La<sub>4</sub>Pt<sub>2</sub>CuAg<sub>5</sub> (Fmm2)
functional: WC
remark: doubtful: it includes the strain energy of another functional's geometry
La<sub>2</sub>PtCu<sub>3</sub>–La<sub>2</sub>PtAg<sub>3</sub> mixing energy (Pmm2 endmembers as reference): 19.29 meV atom⁻¹